{"compound": "InGaZnO4 quenched into the amorphous state at 3 K ps⁻¹", "system": "In atom (bonded to 5 O; 3.43 Å from the defect) at interstitial H (charge +1; as a hydroxyl; nearest metals Ga at 2.5 Å, Ga at 2.5 Å, In at 2.7 Å, In at 2.7 Å and In at 3.0 Å)", "method": "LAK on r2SCAN geometries", "remark": "such values missed their lab check, which had only other elements; a learned potential made the glass", "¹¹⁵In quadrupolar coupling constant C_Q [MHz]": 305}
{"compound": "a-InGaZnO (In:Ga:Zn = 4:1:1)", "system": "In atom (with a share of the trapped electrons; neighbours O at 2.10, 2.16, 2.23 and 2.34 Å; nearest metal In at 2.74 Å; 4.59 Å from the defect) at interstitial H (charge -1; as a hydroxyl; nearest metals Ga at 2.5 Å, In at 2.6 Å, In at 2.7 Å, Ga at 2.8 Å and In at 3.1 Å)", "method": "r2SCAN", "remark": "such values missed their lab check, which had only other elements; a learned potential made the glass; metals trap two of the electrons, and in HSE06 such forms are almost never as stable as charge +1; includes a lasting rearrangement of the glass; the sign means little, as η is near 1", "¹¹⁵In quadrupolar coupling constant C_Q [MHz]": 263, "asymmetry parameter of the nuclear quadrupole interaction": 0.96}
{"compound": "amorphous In2O3", "system": "In atom (bonded to 5 O; 3.88 Å from the defect) at an O vacancy (charge +2; the missing O was bonded to 4 In; nearest metals In at 2.1 Å, In at 2.2 Å, In at 2.9 Å, In at 3.0 Å and In at 3.9 Å)", "method": "r2SCAN", "remark": "such values missed their lab check, which had only other elements; a learned potential made the glass", "¹¹⁵In quadrupolar coupling constant C_Q [MHz]": -252, "asymmetry parameter of the nuclear quadrupole interaction": 0.43}
{"compound": "amorphous In-Ga-Zn oxide (In:Ga:Zn = 5:1:3)", "system": "In atom (bonded to 5 O; 3.94 Å from the defect) at an O vacancy holding one H (charge -1; as H on metal; the missing O was bonded to 3 In and 1 Zn; nearest metals In at 1.7 Å, Zn at 2.1 Å, In at 2.5 Å, In at 2.6 Å and In at 3.4 Å)", "method": "r2SCAN", "remark": "such values missed their lab check, which had only other elements; a learned potential made the glass; it may ionize in a larger cell; metals trap two of the electrons, and in HSE06 such forms are almost never as stable as charge +1", "¹¹⁵In quadrupolar coupling constant C_Q [MHz]": -122, "asymmetry parameter of the nuclear quadrupole interaction": 0.34}